At the PBE level, a neutral Zn-site vacancy in trigonal ordered Mg0.5Zn0.5Se (P3m1) (supercell of 36 atoms) shows a mean outward shift of the defect site's first shell of neighbours of 0.059 Å and a largest shift of a host atom of 0.185 Å.
According to PBE, the (001) facet of orthorhombic ordered W0.5Mo0.5 (Pmmm) (d_slab = 4.4 Å) has a density of states within about 0.2 eV of the Fermi level of 0.994 states/eV per atom.
According to PBE, a neutral Ti antisite on the Hf site in tetragonal Ti3HfCN3 (P4/mmm) (supercell of 32 atoms) has a density of states within about 0.4 eV of the Fermi level of 0.390 states/eV per atom.
According to PBE, monoclinic Sc4Fe3CoRh4 (P2/m) has a formation energy of -0.54 eV per atom.
According to revPBE+D3(BJ), Mg3Al (P63/mmc) has a density of states within about 0.4 eV of the Fermi level of 0.426 states/eV per atom.
At the PET-OMat-S+D3(BJ) (machine-learned potential) level, monoclinic ordered Na2Se2.5S0.5 (Cm) shows a shear modulus (Hill average) of 11.47 GPa, a Young's modulus (Hill average) of 30.21 GPa, a highest zone-centre vibration of the computed cell of 313.4 cm⁻¹, an energy of mixing from Na2S3 and Na2Se3 in the Cmc21 structure of 21.00 meV/atom, a Poisson's ratio (Hill average) of 0.317 and a longitudinal speed of sound in a polycrystal of 3.392 km/s.
At the PET-OMAD-S (machine-learned potential) level, Mo2GeSi3 (Amm2) shows a volume of 13.7 Å³ per atom.
At the PBEsol level, the (100) facet of monoclinic CrPAs (C2/m) (d_slab = 10.9 Å) (remark: doubtful) shows a mean distance to the nearest neighbour of 2.344 Å, a distance between the film's outermost nuclei of 9.675 Å and a shortest distance between two atoms of 2.276 Å.
According to PBEsol, the (100) facet of monoclinic FePdAs2Se2 (P2_1) (d_slab = 11.7 Å) (remark: doubtful) has a surface energy of 1.03 J/m².
At the r2SCAN+D3(BJ) level, a 2D slab of monoclinic Bi3SbTe6 (Cm) (1L) shows a computed band gap of 1.14 eV.
According to LDA, the (100) facet of monoclinic ScB2N3 (C2/m) (d_slab = 10.9 Å) has an ionization potential of 4.75 eV.
At the SevenNet-0 (machine-learned potential) level, orthorhombic ordered W0.5Mo0.5Si2 (Imma) shows a formation energy of -0.49 eV per atom.